Simulation summary

crystal  symmetry  functional  result
Fe6 Ga2 Ni1  #71  r2SCAN+SOC  orbital contribution to the Ga magnetic moment with spins oriented along the a axis -0.002 μ_B; Ga orbital moment for magnetization along the b axis -0.001 μ_B
Cr1 Fe1 V4  #12  r2SCAN+SOC  Fe orbital moment for magnetization along the b axis 0.028 μ_B; mL(Fe) with the spin axis along [0.01 0 1] 0.029 μ_B
Gd2GeI2  P-3m1  r2SCAN+SOC  mL(Gd) with the spin axis along [0.13 0.26 1] 0.008 μ_B
Fe1 In1 Pd6  #123  r2SCAN+SOC  orbital magnetic moment of iron with spins along c 0.056 μ_B; orbital contribution to the Fe magnetic moment with spins oriented along the a axis 0.059 μ_B
Co1 Ir3  #221  r2SCAN+SOC  orbital contribution to the Co magnetic moment with spins oriented along the a axis 0.055 μ_B; Co orbital moment for magnetization along the b axis 0.053 μ_B
As3 Fe2 S1  #6  r2SCAN+SOC  mL(S) with the spin axis along [0.40 0 1] 0.002 μ_B; S orbital moment for magnetization along the b axis 0.000 μ_B
FeNi5  Cmmm  r2SCAN+SOC  orbital magnetic moment of iron with spins along c 0.051 μ_B; orbital contribution to the Fe magnetic moment with spins oriented along the a axis 0.052 μ_B
Al6 Ga2 Mn1  #189  r2SCAN+SOC  orbital magnetic moment of manganese with spins along c 0.015 μ_B; orbital contribution to the Mn magnetic moment with spins oriented along the a axis 0.019 μ_B
Fe1 Si1  #12  r2SCAN+SOC  Fe orbital moment for magnetization along the b axis 0.042 μ_B; mL(Fe) with the spin axis along [−0.32 0 1] 0.039 μ_B
V4FeNi5  P4/mmm  r2SCAN+SOC  orbital magnetic moment of iron with spins along c 0.051 μ_B; orbital contribution to the Fe magnetic moment with spins oriented along the a axis 0.048 μ_B
Cr1 Ga5 Hf1  #123  r2SCAN+SOC  orbital contribution to the Cr magnetic moment with spins oriented along the a axis 0.001 μ_B
Mn1 Zn6  #225  r2SCAN+SOC  orbital magnetic moment of manganese with spins along c 0.010 μ_B; orbital magnetic moment of zinc with spins along c -0.002 μ_B; orbital contribution to the Mn magnetic moment with spins oriented along the a axis 0.008 μ_B; orbital contribution to the Zn magnetic moment with spins oriented along the a axis -0.001 μ_B
MnFe2Ir  P4/mmm  r2SCAN+SOC  orbital magnetic moment of iridium with spins along c 0.078 μ_B; orbital contribution to the Ir magnetic moment with spins oriented along the a axis 0.046 μ_B
Zr3MnB7  Cmcm  r2SCAN+SOC  orbital contribution to the Mn magnetic moment with spins oriented along the a axis 0.032 μ_B; Mn orbital moment for magnetization along the b axis 0.011 μ_B
Mn1 Se4 Te1  #12  r2SCAN+SOC  mL(Mn) with the spin axis along [0.52 0 1] 0.040 μ_B
As1 Fr1 Mn1  #129  r2SCAN+SOC  orbital magnetic moment of manganese with spins along c 0.016 μ_B; orbital contribution to the Mn magnetic moment with spins oriented along the a axis 0.010 μ_B
Co2MnAl  P4/mmm  r2SCAN+SOC  orbital magnetic moment of cobalt with spins along c 0.008 μ_B; orbital magnetic moment of manganese with spins along c 0.019 μ_B; orbital contribution to the Co magnetic moment with spins oriented along the a axis 0.010 μ_B; orbital contribution to the Mn magnetic moment with spins oriented along the a axis 0.020 μ_B
Mn1 Rb2 S3  #64  r2SCAN+SOC  orbital contribution to the Mn magnetic moment with spins oriented along the a axis -0.003 μ_B; orbital magnetic moment of manganese with spins along c -0.002 μ_B
RhPdPt4  Fddd  r2SCAN+SOC  orbital magnetic moment of rhodium with spins along c 0.033 μ_B; orbital magnetic moment of palladium with spins along c 0.005 μ_B; orbital contribution to the Rh magnetic moment with spins oriented along the a axis 0.008 μ_B; orbital contribution to the Pd magnetic moment with spins oriented along the a axis -0.029 μ_B
Co1 Pt2 Sc8  #12  r2SCAN+SOC  mL(Co) with the spin axis along [0.06 0 1] 0.046 μ_B
Mn6 Si6 Y1  #191  r2SCAN+SOC  orbital magnetic moment of manganese with spins along c 0.022 μ_B; orbital contribution to the Mn magnetic moment with spins oriented along the a axis 0.015 μ_B
C1 Co2 La2 Si1  #71  r2SCAN+SOC  orbital magnetic moment of cobalt with spins along [1 −3 0] 0.042 μ_B; mL(Co) with the spin axis along [1 0.15 0] 0.045 μ_B
Ca2 Mn1 O4  #55  r2SCAN+SOC  orbital contribution to the Mn magnetic moment with spins oriented along the a axis -0.015 μ_B; Mn orbital moment for magnetization along the b axis -0.016 μ_B
F1 Fe1 Mo1 O4  #129  r2SCAN+SOC  orbital magnetic moment of iron with spins along c 0.012 μ_B; orbital magnetic moment of iron with spins along [110] 0.012 μ_B
B3 Fe1 Mn1  #63  r2SCAN+SOC  orbital magnetic moment of manganese with spins along c 0.005 μ_B; orbital magnetic moment of iron with spins along c 0.040 μ_B; mL(Mn) with the spin axis along [1 0.71 0] 0.001 μ_B; mL(Fe) with the spin axis along [1 0.71 0] 0.033 μ_B
Rh1 Ru2 V3  #123  r2SCAN+SOC  orbital magnetic moment of ruthenium with spins along c 0.016 μ_B; orbital magnetic moment of rhodium with spins along c 0.005 μ_B; orbital contribution to the Ru magnetic moment with spins oriented along the a axis 0.018 μ_B; orbital contribution to the Rh magnetic moment with spins oriented along the a axis -0.001 μ_B
MnZrSe3  P21/m  r2SCAN+SOC  mL(Mn) with the spin axis along [1 0 0.32] 0.017 μ_B; mL(Zr) with the spin axis along [1 0 0.32] 0.001 μ_B; mL(Mn) with the spin axis along [−0.39 0 1] 0.013 μ_B; mL(Zr) with the spin axis along [−0.39 0 1] -0.004 μ_B
Cl8 Cr1 Na5  #65  r2SCAN+SOC  Cr orbital moment for magnetization along the b axis -0.015 μ_B; orbital contribution to the Cr magnetic moment with spins oriented along the a axis -0.017 μ_B
Cl4 Cr1 Cs2  #64  r2SCAN+SOC  orbital magnetic moment of chromium with spins along c -0.018 μ_B; Cr orbital moment for magnetization along the b axis -0.018 μ_B
Ni5Rh6Cu  Immm  r2SCAN+SOC  orbital magnetic moment of copper with spins along c 0.003 μ_B
Co1 V1 Zr1  #74  r2SCAN+SOC  orbital magnetic moment of cobalt with spins along c 0.028 μ_B; orbital contribution to the Co magnetic moment with spins oriented along the a axis 0.020 μ_B
Co1 Pt1 W2  #139  r2SCAN+SOC  orbital magnetic moment of cobalt with spins along c 0.020 μ_B